Computed values

When S on Ge's site next to a vacancy of Ge in diamond-cubic Ge (Fd-3m) (at the measured lattice, charge -1, spin 1/2, about Cs symmetry, nucleus: Ge with 4 Ge at 2.45 to 2.46 Å, 4.28 Å from the atom with the most spin, mean of 2 alike) is calculated with hybrid DFT (HSE06) (remark: probably depends on the cell's size; sensitive to the k-mesh; the isotropic part lacks core polarization), the isotropic ⁷³Ge hyperfine constant is -5.02 MHz and the ⁷³Ge axial hyperfine parameter b (defined by A∥ = a + 2b) is -1.26 MHz.
We ran r2SCAN on HSE06 geometries on a nitrogen interstitial paired with germanium on the gallium site in GaN (gallium nitride) (charge +1, spin 1/2, about C1 symmetry, nucleus: Ge with 4 N at 1.80 to 1.88 Å, part of the defect, 2.66 Å from the atom with the most spin) (remark: the isotropic part lacks core polarization) and found that its isotropic ⁷³Ge hyperfine constant is -22.8 MHz and its ⁷³Ge axial hyperfine parameter b (defined by A∥ = a + 2b) is -2.61 MHz.
When F on O's site next to Y on Ge's site in alpha-quartz GeO2 (P3121) (charge -1, spin 1/2, about C1 symmetry, nucleus: Ge with 3 O at 1.77 to 1.79 Å, with the most spin) is calculated with PBEsol on HSE06 geometries (remark: this charge is never the stable one; the isotropic part lacks core polarization), the isotropic ⁷³Ge hyperfine constant is -573 MHz and the ⁷³Ge axial hyperfine parameter b (defined by A∥ = a + 2b) is -13.8 MHz.
We ran PBEsol on HSE06 geometries on sulfur on the silicon site in zinc-blende SiGe (an ordered alloy, charge +1, spin 1/2, about Td symmetry, nucleus: Ge with 4 Si at 2.40 to 2.41 Å, 3.83 Å from the atom with the most spin, mean of 12 alike) (remark: the isotropic part lacks core polarization) and found that its isotropic ⁷³Ge hyperfine constant is -7.41 MHz and its ⁷³Ge axial hyperfine parameter b (defined by A∥ = a + 2b) is -0.29 MHz.